K2Na2O4Th in C2/m, (001) surface plane, 14.2 Å slab; HSE06; calculated direct gap E_g,dir 2.645 eV
ordered Sr1.5Ca0.5Zn in P4mm, (110) surface plane, 8.1 Å slab; SOGGA (remark: doubtful); near-Fermi-level density of states (DOS, window half-width ≈ 0.2 eV) 0.947 states/eV per atom
Au3BiIn3Sb2 in P3m1; MS-B86bl (remark: doubtful: it includes the strain energy of another functional's geometry); E_form -0.1 eV per atom
BaH3N3Sr5 in P31m; PBEsol; Hill-averaged shear modulus G_H 24.31 GPa; isotropic Young's modulus in the Voigt–Reuss–Hill (VRH) scheme 60.62 GPa; maximum phonon frequency at Γ (simulation cell) 743.2 cm⁻¹; ΔE_mix vs. P-3m1 Ba2NH and P-3m1 Sr2NH 1.804 meV per atom; Voigt-Reuss-Hill Poisson ratio ν_VRH 0.247; polycrystalline longitudinal sound velocity 4.042 km/s
Zr3In, (0001) film, about 10 Å thick, with Al for the outermost In; r2SCAN; WF 4.0 eV
AlCTi2 MAX phase in P63/mmc, Al-site vanadium, 1 out of 8; HSE06; near-Fermi-level density of states (DOS, window half-width ≈ 0.4 eV) 0.336 states/eV per atom; spin polarization around the Fermi energy 4.93 %; net spin magnetic moment per cell 1.761 μB; largest local spin magnetic moment μ_spin 2.333 μB
Al2As4In3Sb in Imm2; r2SCAN+SOC; conduction-band effective mass 0.06 m₀
Ca3Ge2In3Ir in P31m, As_Ge, 1 out of 6; r2SCAN; near-Fermi-level density of states (DOS, window half-width ≈ 0.4 eV) 0.477 states/eV per atom
silver tetracyanoborate (AgBC4N4) in P-43m, Lu_Ag, 1 out of 4; r2SCAN+D3(BJ); net spin magnetic moment per cell 2 μB
Al6Ta3W2 in Cmmm; r2SCAN; average distance from W to its 13 nearest neighbors 2.882 Å
Hf2Mo3Si4 in P21/c, (100) surface plane, 12.5 Å slab; r2SCAN; mean nearest-neighbour (NN) spacing 2.516 Å; z_max − z_min of the slab's atomic positions 11.55 Å; shortest interatomic contact 2.429 Å
HgS2Sn in P3m1, As_S (site 1 of 2), 1 out of 18; PET-OMat-S (machine-learned potential); ΔE_sub 1.3 eV
magnesium tungstate (MgWO4) in C2/c, two-dimensional (2D) nanosheet, 1-layer; HSE06+D3; mean nearest-neighbour (NN) spacing 1.847 Å; distance between the outermost atomic planes 4.391 Å; length of lattice vector a 4.826 Å; unit-cell edge length b 4.886 Å
RhPd8 in I4/mmm; v2-sregTM; near-Fermi-level density of states (DOS, window half-width ≈ 0.4 eV) 1.763 states/eV per atom
K2MgH4Cr2O10 in P-1, W substituting for Cr, 1 in 6; r2SCAN (remark: doubtful: the cell isn't fully relaxed); ΔE_sub -1.7 eV
ordered Hg0.4Zn0.6Se in Imm2; r2SCAN+SOC; conduction-band effective mass 0.06 m₀
MnAu4Al2 in I4/mmm; PBEsol+DMFT; largest persistent d-electron local moment in the paramagnet 3.409 μB; largest instantaneous d-shell moment m_inst 3.572 μB
GeLa2NiO6 in C2/m, Al_Ge, 1 out of 4; HSE06 (remark: not the ground state; doubtful: it includes the strain energy of another functional's geometry); ΔE_sub -1.4 eV
yttrium(III) selenide (Y2Se3) in C2/m, neutral V_Y (site 3 of 3), 30 atoms per supercell; r2SCAN+D3(BJ)-ATM; net spin magnetic moment per cell 1 μB; largest local spin magnetic moment μ_spin 0.496 μB
potassium pentaselenide (K2Se5) in C2/m, (110) surface plane, 12.3 Å slab; HSE12s; calculated band gap 2.1 eV
AcOH in F-43m, (110) surface, 8.3 Å film; r2SCAN; electron affinity χ 0.6 eV
Ir3VY2 in R-3m, W_V, 1 out of 4; HSE06; ΔE_sub 0.8 eV
AlCo2Si2 in P-3m1; M11-L; near-Fermi-level density of states (DOS, window half-width ≈ 0.4 eV) 0.347 states/eV per atom
CaIr2ScTa, thin film exposing the (100) face, thickness of about 9 Å, with substitution of the outermost Ir by Rh; HSE06; calculated band gap 0.0 eV
Ge3La2O2Sc4 in I4/mmm, (101) surface plane, 12.6 Å slab; LDA; near-Fermi-level density of states (DOS, window half-width ≈ 0.2 eV) 0.677 states/eV per atom
Ba2LaO6Ru in P-1, Lu_Ba, 1 out of 6; HSE06 (remark: not the ground state; doubtful: it includes the strain energy of another functional's geometry); ΔE_sub -0.4 eV
brownmillerite dicalcium aluminate, Re_Al (4-fold site), 1 out of 8; PBEsol (remark: doubtful: two programs disagree under PBEsol); largest local spin magnetic moment μ_spin 0.848 μB
NiPt2Ru3 in P3m1, (11-20) surface plane, 8.1 Å slab; HISS; near-Fermi-level density of states (DOS, window half-width ≈ 0.2 eV) 0.717 states/eV per atom
Al4CuNi3 in Im-3m, Cd_Al, 1 out of 16; optPBE-vdW; near-Fermi-level density of states (DOS, window half-width ≈ 0.4 eV) 0.377 states/eV per atom
AsPt3Y in I4mm, (100) surface plane, 10.0 Å slab; MACE-MPA-0 (machine-learned potential); surface formation energy 1.1 J/m^2
Ag4La5Y in P4/mmm, (110) surface plane, 10.6 Å slab; HSE06; WF 2.8 eV
Sb6Se2Te7 in Cm; HSE06+D3; length of lattice vector a 20.46 Å; unit-cell edge length b 4.199 Å; unit-cell edge length c 14.05 Å; theoretical density 6.345 g/cm³; mean nearest-neighbour (NN) spacing 2.950 Å; angle between the a and c axes of the conventional cell 129.4 °